HSE predicts that orthorhombic RhSn12Ge3O31F (No. 42) has a heat of formation of -1.63 eV atom⁻¹. r²SCAN gives a (10-1)-oriented monoclinic ordered ZnSnAs0.5P1.5 surface (No. 5) a surface energy per unit area of 0.87 J/m². r²SCAN gives orthorhombic YGe2VTe6 (No. 43) a heat of formation of -0.51 eV atom⁻¹. a learned potential, on a structure that the potential relaxed and DFT didn't predicts that rhombohedral TiVB2C (No. 160) has an equilibrium volume V0 from ML force field relaxation only (no DFT relaxation) of 8.66 Å^3/atom, an energy of formation ΔEf from a machine-learned interatomic potential at the geometry optimized with that potential rather than DFT of -0.791 eV atom⁻¹ and a MLP-predicted formation energy with respect to competing phases for a structure relaxed by the MLP only, without DFT of 51 meV atom⁻¹.